{"compound": "β-(InxGa1−x)2O3 (x = 0.125)/β-AlxIn1−xGaO3 (x = 0.5) heterojunction grown on β-In0.25Ga1.75O3(−201)", "method": "a dielectric-dependent hybrid + spin-orbit coupling", "remark": "this method failed a lab check: barrier for holes", "valence-band edge of β-In0.25Ga1.75O3 above that of β-Al0.5In0.5GaO3 [eV]": -0.233}
{"compound": "In3Zr4SnTe4", "space_group": "No. 115", "method": "r2SCAN", "volume [Å³/atom]": 24.3}
{"compound": "Hf9ZnSn2", "space_group": "P4/mmm", "method": "r2SCAN", "net magnetic moment μ [μ_B/atom]": 0.00}
{"compound": "Co2FeAl(100)/orthorhombic CaSnO3(010) interface, coincidence cell 2", "method": "r2SCAN+rVV10", "minimum atom–atom distance between film and substrate [angstrom]": 1.80, "interface dipole [eV]": -0.361}
{"compound": "Au(111)/Pt2B(0001) interface", "method": "r2SCAN+rVV10", "work per unit area to separate the interface into two free surfaces [J/m2]": 3.30, "minimum atom–atom distance between film and substrate [angstrom]": 2.88, "ΔΦ (Au relative to Pt2B) [eV]": -0.204}
{"compound": "BaCl2(100)/PbSe(100) heterojunction", "method": "r2SCAN+rVV10 with HSE06 band edges", "valence-band edge of BaCl2 above that of PbSe [eV]": -3.46, "conduction-band edge of BaCl2 above that of PbSe [eV]": 2.48}
{"compound": "GaAs1−xSbx (x = 0.375)/AlAs heterojunction grown on GaAs0.835P0.165(110)", "method": "HSE06 + spin-orbit coupling", "conduction-band edge of AlAs above that of GaAs0.625Sb0.375 [eV]": -0.00283, "valence-band edge of GaAs0.625Sb0.375 above that of AlAs [eV]": 1.12, "theoretical band gap of GaAs0.625Sb0.375 [eV]": 0.773, "theoretical band gap of AlAs [eV]": 1.89}
{"compound": "Ar(110)/BaZnF4(010) heterojunction", "method": "r2SCAN+rVV10 with HSE06 band edges", "valence-band edge of Ar above that of BaZnF4 [eV]": -1.87, "conduction-band edge of Ar above that of BaZnF4 [eV]": 1.37}
{"compound": "Fm-3m Al(100) on Cmcm SnSe(010)", "method": "r2SCAN+rVV10", "remark": "this method failed a lab check: work of separation", "work per unit area to separate the interface into two free surfaces [J/m2]": 0.633}
{"compound": "SrF2(111)/CaAgAs(10-10) heterojunction", "method": "r2SCAN+rVV10 with HSE06 band edges", "valence-band edge of SrF2 above that of CaAgAs [eV]": -6.50}
{"compound": "NaMgF3(001)/Ca2Ga2O5(010) heterojunction", "method": "r2SCAN+rVV10 with HSE06 band edges", "valence-band edge of NaMgF3 above that of Ca2Ga2O5 [eV]": -3.73, "conduction-band edge of NaMgF3 above that of Ca2Ga2O5 [eV]": 1.87}
{"compound": "K2O(110)/CsPbCl3(110) interface", "method": "r2SCAN+rVV10", "work per unit area to separate the interface into two free surfaces [J/m2]": 1.06, "minimum atom–atom distance between film and substrate [angstrom]": 2.07, "interface dipole [eV]": -1.50}